trigonal SrAlSnH (strontium aluminum tin hydride) [P3m1, No. 156], (11-20) surface plane, 4.5 Å film; DFT-PBEsol; surface energy 0.8 J/m²
Ni2GeSi [Pmc21], (010) surface, 11.3 Å film; DFT-PBEsol; surface energy 2.3 J/m²
trigonal Ge2SbGaTe5 [P3m1, No. 156], Va_{Sb}^0 center, 36-atom cell; vdW-DF-cx (remark: doubtful); density of states within about 0.4 eV of the Fermi level 0.399 states/eV per atom
rhombohedral Cd3Zn2S3Se2 [R3m, No. 160]; SCAN (remark: doubtful: it includes the strain energy of another functional's geometry); formation energy -0.8 eV per atom